Simulation summary

Task: estimate the r2SCAN+rVV10 result for neutral Mg_{i} in monoclinic InMgF5 [C2/c] (28-atom supercell).
Answer: theoretical widest gap near the Fermi level 2.853 eV and theoretical gap between filled and empty levels 2.853 eV

Task: estimate the HSE06 result for Mo_{W} in tetragonal WCo2Si3 [P-4m2] (1 of 4 replaced).
Answer: theoretical widest gap near the Fermi level 0.527 eV and theoretical gap between filled and empty levels 0.527 eV

Task: estimate the HSE06 result for Ta_{Y} in orthorhombic YLaO3 [Pnma] (1 of 8 replaced).
Answer: theoretical widest gap near the Fermi level 4.206 eV, theoretical gap between filled and empty levels 1.544 eV, net spin moment of the cell 2 μB and largest spin moment on one atom 1.188 μB

Task: estimate the r2SCAN+D3(BJ)-ATM result for neutral v_{B} (site 1 of 5) in monoclinic Al3B5N5P3 [Cm] (32-atom supercell) (remark: doubtful: the cell, or its vacuum, may be too small for this result).
Answer: theoretical widest gap near the Fermi level 1.303 eV